- In_6/α-cristobalite SiO2(101) with 4.9 single Si–OH groups per nm², adsorption only, no surface reaction: DFT-PBEsol (remark: the same calculation in r2SCAN+rVV10 missed its lab check; the flat form isn't level) energy of the heaped or upright form less the flat-lying form -0.20 eV
- gas-phase dissociative ionization e⁻ + SiMe3(StBu) → SiMe3⁺ + StBu + 2 e⁻: r2SCAN-D4//ωB97X-D3(BJ) (remark: not checked against measurements) thermochemical threshold energy at 0 K 9.93 eV
- an adatom of Si on free-standing monolayer h-BN: hybrid DFT (HSE06) most stable charge with Fermi level in mid gap 0.00 e, highest stable charge 1 e, lowest stable charge -1 e
- wurtzite ZnO doped with La (8.33% of cation sites), charge-compensated by cation vacancies (4.17% of cation sites), 0 GPa, Zn42La4O48 quasirandom supercell, single configuration, one polar domain: DFT (LDA) (remark: not checked against measurements) elastic constant C11 185 GPa, elastic constant C12 114 GPa, elastic constant C13 104 GPa, elastic constant C33 210 GPa, elastic constant C44 31 GPa
- InGaZnO4 (IGZO) (space group P2/m, #10), Li-Sn pair (Li_Zn–Sn_Ga), cation-ordered structure, lowest-energy configuration for each charge state: hybrid DFT (HSE06) (remark: the supercell may bias an open shell's anisotropy; not checked against measurements) slope of the formation energy with tensile biaxial strain in the (001) plane (charge +1, Fermi level at the valence band top) -17 meV/%, slope of the formation energy with tensile strain under uniaxial stress along [100] (charge +1, Fermi level at the valence band top) -11 meV/%
- bare Ru(0001) slab, reaction HfCp(NMe2)3 → Hf(C5H5)(NMe2)2* + NMe2* (HfCp(NMe2)3 = (cyclopentadienyl)tris(dimethylamido)hafnium) at a full inhibitor layer of acetylacetone (enol) (bound by Hacac → C5H7O2* + ½ H2; 2.5 per nm²), less one molecule per cell,, 1.57 nm² surface unit cell, gas-phase pressure of 10 Pa: transition-state theory on r2SCAN+rVV10 (remark: not checked against measurements; from a constrained structure, not a true saddle; the product can fall back, so it assumes a further step that takes 1 s; with estimated vibrations) log10 of the net rate per site in s⁻¹, ignoring competing reactions (150 °C) -20.0, log10 of the net rate per site in s⁻¹, ignoring competing reactions (250 °C) -20.1, log10 of the net rate per site in s⁻¹, ignoring competing reactions (350 °C) -20.2
- gas-phase reaction AlH2(OtBu) → AlH2(OH) + Me2C=CH2: ωB97M(2)//PBE0-D3(BJ) (remark: not checked against measurements) reaction enthalpy at 298 K 58.7 kJ/mol
- cesium-I: RPBE + Boltzmann transport with electron-phonon scattering phonon-limited resistivity at 295 K 29.6 μΩ cm, electron mean free path at 295 K, as ρλ over the phonon-limited resistivity 11.1 nm